First-principles data

Compound & Space group & System & Method & Remark & Result \\
\hline
tetragonal PtIr$_{3}$Y$_{2}$Si$_{4}$ & P-4m2 & neutral missing iridium atom (4-fold site), periodic cell with 30 atoms & r2SCAN & - & mean outward shift of the defect site's first shell of neighbours -0.008 Å; largest shift of a host atom 0.070 Å \\
tr6-calcium disilicide & - & neutral missing calcium atom, periodic cell with 24 atoms & r2SCAN & - & mean outward shift of the defect site's first shell of neighbours -0.021 Å; largest shift of a host atom 0.098 Å \\
monoclinic Ni$_{2}$Ir$_{7}$Y$_{3}$ & C2/m & neutral missing iridium atom (7-fold site), periodic cell with 36 atoms & r2SCAN & - & mean outward shift of the defect site's first shell of neighbours -0.045 Å; largest shift of a host atom 0.108 Å \\
ZrNi6Al & P4/mmm & neutral Zr vacancy, 32-atom cell & r2SCAN & - & mean outward shift of the defect site's first shell of neighbours -0.094 Å; largest shift of a host atom 0.133 Å \\
trigonal Al$_{2}$W$_{3}$Ti$_{3}$C$_{4}$ & P3m1 & neutral missing tungsten atom (site 2 of 3), periodic cell with 48 atoms & r2SCAN & - & mean outward shift of the defect site's first shell of neighbours -0.063 Å; largest shift of a host atom 0.118 Å \\
monoclinic Ni$_{5}$Fe$_{3}$Mn$_{2}$ & P2/m & neutral missing iron atom (next to 3 Fe, 1 Mn and 8 Ni), periodic cell with 30 atoms & PBEsol & doubtful & mean outward shift of the defect site's first shell of neighbours -0.037 Å; largest shift of a host atom 0.116 Å \\
ScIn2S4 & Imma & neutral Sc-on-In antisite (4-fold site), 28-atom cell & r2SCAN & - & mean outward shift of the defect site's first shell of neighbours -0.075 Å; largest shift of a host atom 0.084 Å \\
tetragonal SnCuNi$_{2}$ & P4/mmm & neutral missing nickel atom, periodic cell with 32 atoms & r2SCAN & - & mean outward shift of the defect site's first shell of neighbours -0.003 Å; largest shift of a host atom 0.078 Å \\
tetragonal Pb$_{7}$SSe$_{4}$Te$_{2}$ & I4mm & neutral missing lead atom (site 3 of 7), periodic cell with 28 atoms & r2SCAN & doubtful: the cell, or its vacuum, may be too small for this result & mean outward shift of the defect site's first shell of neighbours 0.051 Å \\
trigonal MoNb$_{6}$TaC$_{4}$ & P3m1 & neutral missing molybdenum atom, periodic cell with 48 atoms & r2SCAN & - & mean outward shift of the defect site's first shell of neighbours 0.040 Å; largest shift of a host atom 0.095 Å \\
orthorhombic VTi$_{2}$Ge$_{6}$ & C222 & neutral missing germanium atom (next to 5 Ge, 4 Ti and 1 V), periodic cell with 36 atoms & r2SCAN & - & mean outward shift of the defect site's first shell of neighbours -0.026 Å; largest shift of a host atom 0.279 Å \\
hexagonal MnMg$_{15}$ & P-6m2 & neutral missing magnesium atom (site 3 of 5), periodic cell with 48 atoms & PBEsol & - & mean outward shift of the defect site's first shell of neighbours -0.036 Å; largest shift of a host atom 0.080 Å \\